Simulation summary

- O7Sr5Tl4(001) surface (P21/m, No. 11): r²SCAN valence band maximum below the vacuum level 5.30 eV
- Ca2O4Zr(010) surface (Pmc21, No. 26): r²SCAN valence band maximum below the vacuum level 6.01 eV
- HfLu2S6Sn(001) surface (C2/m, No. 12): r2SCAN+rVV10 valence band maximum below the vacuum level 5.51 eV
- GeInSe3(0001) surface (P-31m, No. 162): r2SCAN+rVV10 valence band maximum below the vacuum level 6.19 eV
- Mg2N2Ni(10-11) surface (R-3m, No. 166): r2SCAN+rVV10 valence band maximum below the vacuum level 4.61 eV
- Be3CdSe4(102) surface (I-42m, No. 121): r2SCAN+rVV10 valence band maximum below the vacuum level 6.17 eV
- CsInO2 (Pna21), (110) surface: r²SCAN valence band maximum below the vacuum level 3.23 eV
- Ag2BaS4Si(100) surface (I222, No. 23): r2SCAN+rVV10 valence band maximum below the vacuum level 5.26 eV
- Be2SiS2Cl4 (Ibam), (100) surface: r²SCAN valence band maximum below the vacuum level 6.53 eV
- Ag2CuTaTe4(100) surface (P-42m, No. 111): r²SCAN valence band maximum below the vacuum level 4.45 eV
- NiAlBO4 (Pnma), (010) surface: r2SCAN+U valence band maximum below the vacuum level 5.34 eV
- K2PdS12Si5(110) surface (I4/mcm, No. 140): r²SCAN valence band maximum below the vacuum level 4.99 eV
- AsSSc(001) surface (P4/nmm, No. 129): r2SCAN+rVV10 valence band maximum below the vacuum level 5.70 eV
- forsterite (Mg2O4Si), (010)-oriented surface: r²SCAN valence band maximum below the vacuum level 5.84 eV
- Cd2MgSe3(010) surface (Imm2, No. 44): r2SCAN+rVV10 valence band maximum below the vacuum level 6.31 eV
- LiO6RhSi2(110) surface (C2/c, No. 15): r²SCAN valence band maximum below the vacuum level 7.37 eV
- I12NiSc7(11-20) surface (R-3, No. 148): r2SCAN+rVV10 valence band maximum below the vacuum level 4.13 eV
- AcN3W(210) surface (P4mm, No. 99): r²SCAN valence band maximum below the vacuum level 4.38 eV
- Cu2Ti3Ta2O13 (C2/c), (511) surface: r2SCAN+U valence band maximum below the vacuum level 6.79 eV
- CaO4Re(001) surface (I41/a, No. 88): r²SCAN valence band maximum below the vacuum level 4.43 eV
- Sr4Sn2MoO10 (P21/c), (100) surface: r²SCAN valence band maximum below the vacuum level 1.73 eV
- ordered Ga0.2Al0.8N(10-3) surface (P21, No. 4): r2SCAN+rVV10 valence band maximum below the vacuum level 5.83 eV
- BiNbO4(010) surface (Pnna, No. 52): r²SCAN valence band maximum below the vacuum level 5.57 eV
- GaNaOS(010) surface (Cmc21, No. 36): r2SCAN+rVV10 valence band maximum below the vacuum level 5.89 eV
- rock-salt CaTe (Fm-3m), (100) surface: r²SCAN valence band maximum below the vacuum level 4.87 eV
- AlGa2IrO6(100) surface (P21/m, No. 11): r²SCAN valence band maximum below the vacuum level 4.76 eV
- La10Cu7O22 (Cmmm), (010) surface: r2SCAN+U+rVV10 valence band maximum below the vacuum level 6.27 eV
- CaO2(112) surface (I4/mcm, No. 140): r2SCAN+rVV10 valence band maximum below the vacuum level 3.76 eV
- NaS2Tb(10-14) surface (R-3m, No. 166): r²SCAN (remark: 4f levels left out) valence band maximum below the vacuum level 5.38 eV
- F6In2Si(111) surface (Fm-3m, No. 225): r2SCAN+rVV10 valence band maximum below the vacuum level 6.58 eV
- 4H-AlN (P63mc), (11-20) surface: r²SCAN valence band maximum below the vacuum level 5.83 eV
- BeGa2O4(0001) surface (R-3, No. 148): r²SCAN valence band maximum below the vacuum level 6.82 eV